LaMgAg2Au4 in R-3m
functional: r2SCAN
formation energy: -0.46 eV/atom